| compound | case | method | remark | result |
|---|---|---|---|---|
| amorphous Y2Si2O7 | reaction Y-O + HF → Y-F + H-O of one molecule with one Y-O bond, at one 2.41 Å bond picked for a low transition state, with the attacked Y bonded to 8 O, and the leaving O to 1 Si and 3 Y at angles of 96°, 101° and 151° to the bond | r2SCAN+rVV10 | this method missed its lab check on reaction energies; a learned potential made the glass; other bonds change too; the search is unsure in glasses with a metal; the molecule falls apart with no barrier; the attacked bond doesn't fully break | reaction energy (from the free gas and the empty glass, negative if favourable) -1.69 eV |
| vitreous GeO$_2$ | reaction Ge-O + HF → Ge-F + H-O of one molecule with one Ge-O bond, at one 1.76 Å bond picked for a low transition state, with the attacked Ge bonded to 4 O, and the leaving O to 2 Ge at an angle of 110° to the bond | r2SCAN on r2SCAN+rVV10 geometries | the same calculation in r2SCAN+rVV10 missed its lab check on reaction energies; a learned potential made the glass; the attacked bond doesn't fully break | reaction energy (from the free gas and the empty glass, negative if favourable) -0.53 eV |
| amorphous Si$_3$N$_4$ with 4.3×10¹⁴ cm⁻² NH$_2$ and 4.3×10¹⁴ cm⁻² NH | reaction CoCp(CO)2 → Co(C5H5)(CO)* + CO (CoCp(CO)2 = dicarbonyl(cyclopentadienyl)cobalt), 1.16 nm² cell | optB88-vdW//r2SCAN+rVV10 | not checked against measurements; its edge-sharing tetrahedra may be unusually reactive; one patch of a glass that a learned potential made; the slab has a lower form | reaction energy (from the separated reactants to the adsorbed products) 0.38 eV; reaction energy (from the separated reactants to the separated products) 0.71 eV; desorption energy of the gaseous product 0.33 eV |
| a-SiOₓ (x = 1.5, Si$_{44}$O$_{66}$ model) | reaction Si-Si + H2O → Si-OH + H-Si of one molecule with one Si-Si bond, at one 2.41 Å bond picked for a low transition state, with the attacked Si bonded to 2 O and 2 Si, and the leaving Si to 4 Si at angles of 97°, 118° and 121° to the bond | r2SCAN+rVV10 | this method missed its lab check on reaction energies; the glass is a bond-switching model | reaction energy (from the free gas and the empty glass, negative if favourable) -0.35 eV |